Simulation summary

| compound | symmetry | functional | Debye temperature from elastic wave velocities [K] |
|---|---|---|---|
| GeKP | No. 160 | PBEsol | 329.1 |